Computed values

r2SCAN gives NbAg$_{3}$O$_{4}$ (C2/c) an elastic shear modulus of 13.0 GPa, an E of 36.3 GPa, a transverse contraction ratio of 0.40, a ρ of 6.47 g cm⁻³, a K of 49.3 GPa and an A$_{U}$ of 1.8. r2SCAN gives Al$_{4}$GaTi$_{5}$ (P4/mmm) an elastic shear modulus of 79.5 GPa, an E of 196 GPa, a transverse contraction ratio of 0.23, a ρ of 4.34 g cm⁻³, a K of 123 GPa and an A$_{U}$ of 0.81.